monoclinic NbTaO<sub>5</sub> (P2/m, no. 10), +2.4% isotropic strain within the (001) plane by DFT (PBEsol) (remark: doubtful) => hole conductivity effective mass (directional harmonic mean) 5.639 m_e